Q: What does DFT (PBE) give for WTe₂MoO₁₂ (P4/mmm, No. 123) (remark: doubtful: it includes the strain energy of another functional's geometry)?
A: The energy of mixing from W3MoO12 and Te3MoO12 in the P4/mmm structure is -31.04 meV/atom.